DFT results

Hg2CdSTe2 [Cm]; PET-MAD-S 1.6 (machine-learned potential); Hill-averaged shear modulus GH: 12.59 GPa; VRH-averaged elastic modulus E: 34.42 GPa; VRH Poisson's ratio: 0.366; speed of sound (longitudinal, polycrystalline): 2.936 km s⁻¹; aggregate shear-wave velocity VS: 1.347 km s⁻¹; θD from elastic constants: 142.5 K
ordered InP0.75Sb0.25 [Pmm2]; HISS+SOC (remark: doubtful); hole conductivity effective mass (directional harmonic mean): 0.167 m_e
Ti3Mo3Ge2Si [P-62m], +2% uniaxial strain along [0001]; r²SCAN; V/N: 15.5 Å³/atom
ScZrRhCu [F-43m], +2.25% biaxial strain in the (001) plane; HSE06; near-Fermi-level density of states (DOS, window half-width ≈ 0.2 eV): 0.589 states/eV per atom; Fermi-surface average of vF: 4.755 10⁵ m/s; strain energy Es: 10.68 meV/atom; mean in-plane stress (negative in compression): 4.373 GPa
SrMgZn2 [Amm2]; HSEsol; near-Fermi-level density of states (DOS, window half-width ≈ 0.2 eV): 0.419 states/eV per atom; Fermi-surface average of vF: 6.912 10⁵ m/s
Cu2AlBSe4 [I-4]; PBEsol; min. optical phonon freq. at Γ (imag. as negative): 65.67 cm^-1; ⟨ε∞⟩: 9.118; polarization-averaged long-wavelength refractive index: 3.020
Ru3Ir [Pmm2]; MS2; E_form: -0.05 eV atom⁻¹
Zr2P2O [C2/m], -3% biaxial strain in the (100) plane, other dimensions held; HISS+SOC; theoretical bandgap: 0.00 eV
CaMgCd2O4 [Cmmm]; MACE-MPA-0 (machine-learned potential); bulk elastic modulus: 121 GPa
BaAuAgGe2 [F222]; HSE06; V/N: 22.9 Å³/atom
Ruddlesden-Popper strontium orthotitanate [I4/mmm], +3.6% shear strain between [110] and [001]; r2SCAN+D3(BJ)-ATM; strain energy Es: 3.994 meV/atom; shear stress σs: 2.638 GPa
Bi3SbSSeTe4 [Cm]; rVV10 (remark: doubtful: the cell and its end members may not have kept one structure); ΔH_mix relative to Sb4SSeTe4 (Cm) and Bi4SSeTe4 (Cm): 8.161 meV/atom
potassium hexafluorotantalate [R-3m]; CAM-B3LYP+SOC; theoretical Eg^dir: 11.76 eV
LiGaF4 [Cmmm]; TASK; average electron effective mass: 0.78 m_e
ZrIrCuZn [I-4m2], on the lattice of ZrIrPtZn; r²SCAN; mean distance to the closest neighbouring atom: 2.778 Å; average nearest-neighbor distance at the 12-coordinate Cu site: 2.829 Å
ordered Hg0.6Mg0.4Se [R3m]; r2SCANh; theoretical bandgap: 0.63 eV